DFT results

Calculations on SrTcRhSi2 in P4/nmm with r²SCAN yield a theoretical band gap E_g of 0.0 eV.

Calculations on Be(BF4)F in Pnma with DD-r2SCANH yield a theoretical band gap E_g of 15.9 eV.

With r²SCAN, we obtain for LaTiGe in P4/nmm a theoretical band gap E_g of 0.0 eV.

Calculations on K2BaI4 in Cc with HSE yield a theoretical band gap E_g of 4.9 eV.

With GGA-PBE, we obtain for CsAgF3 perovskite in I4/mcm a theoretical band gap E_g of 0.0 eV.

Calculations on C15 LuFe2 in Fd-3m with r²SCAN yield a theoretical band gap E_g of 0.0 eV.

Calculations on Cs3AuO2 in Ibam with r²SCAN yield a theoretical band gap E_g of 1.8 eV.

With r²SCAN, we obtain for CaIr2Si2 in I4/mmm a theoretical band gap E_g of 0.0 eV.

Calculations on β-sodium tetrathioantimonate with HSE yield a theoretical band gap E_g of 3.1 eV.

Calculations on europium(III) oxybromide (EuOBr) in P4/nmm with GGA-PBE yield a theoretical band gap E_g of 0.0 eV.

Calculations on PbSnTe2 in R-3m with r²SCAN yield a theoretical band gap E_g of 0.6 eV.

Calculations on Rb2FeI3Br in P21 with r2SCAN+U yield a theoretical band gap E_g of 2.8 eV.

Calculations on HSi2O3Cl in P3 with optB86b-vdW yield a theoretical band gap E_g of 6.3 eV.

Calculations on NaZnP in P4/nmm with r²SCAN yield a theoretical band gap E_g of 1.2 eV.

Calculations on Cs2MgCdBr6 in Fm-3m with HSE yield a theoretical band gap E_g of 2.9 eV.

With G0W0 with spin-orbit coupling, we obtain for NaLuO2 in Fd-3m a theoretical band gap E_g of 6.2 eV.